DFT results

At the PET-OMat-S (machine-learned potential) level, SnCdFe₃ [R3m] (biaxial ε_∥ = +1.5%, (0001) plane) shows a strain energy per atom of 4.284 meV per atom and a ⟨σ_∥⟩ (tension positive) of 2.776 GPa.
At the PET-OMAD-S (machine-learned potential) level, Ta₂TiHfSi₈ [Pm] (biaxial ε_∥ = -2.4%, (001) plane) shows a strain energy per atom of 16.76 meV per atom and a ⟨σ_∥⟩ (tension positive) of -7.783 GPa.
According to PET-MAD-S 1.6 (machine-learned potential), MoGeSi [Pnma] (-1.2% biaxial strain in the (001) plane) has a strain energy per atom of 6.030 meV per atom and a ⟨σ_∥⟩ (tension positive) of -5.553 GPa.
At the rev-vdW-DF2 level, Ga₂In₂Se₃Te [P3m1] (shear strain of +0.75% between the [1-100] and [0001] directions) shows a strain energy per atom of 0.047 meV per atom and a shear stress σ_s of 0.066 GPa.
At the GFN1-xTB (tight binding) level, a sheet of PbSe (+2.4% biaxial strain in its plane) shows a strain energy per atom of 15.20 meV per atom and a mean normal membrane stress (tension positive) of 2.326 N/m.
According to GFN1-xTB (tight binding), MoW₃S₂Se₆ [P3m1] (-2% strain applied along the [1-100] axis) has a strain energy per atom of 4.107 meV per atom and a uniaxial stress (+ tensile, − compressive) of -3.634 GPa.
According to rigid-ion Morse (force field), Zr₂SrBaO₆ [Imm2] (uniaxial ε_[001] = +2.4%, ε_⊥ = 0) has a strain energy per atom of 7.441 meV per atom and a uniaxial stress (+ tensile, − compressive) of 6.672 GPa.
According to PET-OMat-S (machine-learned potential), L10 PdPt [P4/mmm] (biaxial ε_∥ = +1.5%, (001) plane) has a strain energy per atom of 3.279 meV per atom and a ⟨σ_∥⟩ (tension positive) of 2.228 GPa.
At the MACE-MPA-0 (machine-learned potential) level, Mg₂GeSiO₆ [R3] ((0001) biaxial strain, ε_∥ = +1%, ε_⊥ = 0) shows a strain energy per atom of 2.967 meV per atom and a ⟨σ_∥⟩ (tension positive) of 4.873 GPa.
At the PBE+D3(BJ) level, ZnMg₂Cl₆ [C2/m] ((001) biaxial strain, ε_∥ = +2%, ε_⊥ = 0) shows a strain energy per atom of 4.343 meV per atom and a ⟨σ_∥⟩ (tension positive) of 1.744 GPa.
According to PBEsol, Cd₄SeSTe₂ [Pm] (biaxial ε_∥ = -2.4%, (001) plane) has a strain energy per atom of 7.630 meV per atom and a ⟨σ_∥⟩ (tension positive) of -1.550 GPa.
At the PBE level, BiBa₂SbS₆ [C2/m] (+4.5% strain applied along the [100] axis) shows a strain energy per atom of 7.118 meV per atom and a uniaxial stress (+ tensile, − compressive) of 1.777 GPa.